* cubic SnTe(100)/orthorhombic Sr$_{3}$GeO(010) heterojunction: r2SCAN+rVV10 with HSE06 band edges valence band step from Sr$_{3}$GeO to SnTe -0.233 eV, conduction band step from Sr$_{3}$GeO to SnTe -0.636 eV
* Mo/ZrO$_{2}$ gate stack: r²SCAN (remark: a learned potential made the glass; this method failed a lab check: effective work function on HfO₂) effective gate work function φ$_{m}$,eff 4.07 eV